When AlSb in F-43m, cubic (+2.25% uniaxial strain along [111]) is calculated with GLLB-SC, the computed electronic band gap is 1.89 eV. Measurements on unstrained AlSb (zincblende, F-43m) find a band gap of 1.6 eV (0 K).